Calculated properties

With PBE0-D3(BJ), we obtain for gaseous AsH2Cl an interatomic distance between the central arsenic atom and the hydrogen atom of the ligand of 1.523 Å, an interatomic distance between the central arsenic atom and the chlorine atom of the ligand of 2.188 Å, an IAO partial charge of the central As atom of 0.34 e and a net atomic charge of the central arsenic atom by Bader partitioning of 1.01 e.

Calculations on gaseous AsH2Et with PBE0-D3(BJ) yield an interatomic distance between the central arsenic atom and the hydrogen atom of the ligand of 1.522 Å, an interatomic distance between the central arsenic atom and the carbon atom of the ligand of 1.975 Å, an IAO partial charge of the central As atom of 0.20 e and a net atomic charge of the central arsenic atom by Bader partitioning of 0.81 e.

Calculations on gaseous AsH(vinyl) (name: hydrido(vinyl)arsenic) with ωB97X-D3(BJ) yield a r(As-H) (center to ligand) of 1.521 Å, a r(As-C) (center to ligand) of 1.903 Å and a C–As–H angle of 95 degrees.

With ωB97X-D3(BJ), we obtain for gaseous AsH2(SiH3) (name: (silyl)arsine) a r(As-H) (center to ligand) of 1.516 Å, an As–Si separation of 2.346 Å, an angle subtended at As by two H atoms of 93 degrees and a H–As–Si angle of 93 degrees.